Q: What does GGA-PBE give for Hf5ZrN6 (C2/m)?
A: The mean separation ⟨d⟩ between nitrogen and its 6 closest neighbors is 2.273 Å.

Q: What does GGA-PBEsol give for NbTaPN (P1)?
A: The mean separation ⟨d⟩ between nitrogen and its 6 closest neighbors is 2.370 Å.

Task: estimate the GGA-PBEsol result for ZrHf2C2N (P2/m).
Answer: mean separation ⟨d⟩ between nitrogen and its 6 closest neighbors 2.301 Å and mean separation ⟨d⟩ between carbon and its 6 closest neighbors 2.294 Å